DFT results

BiNi2In4Ag2Sb3 (C2); r2SCAN+rVV10 (remark: doubtful: the cell and its end members may not have kept one structure); energy of mixing from AgIn2NiBi2 and AgIn2NiSb2 in the F222 structure -6.095 meV/atom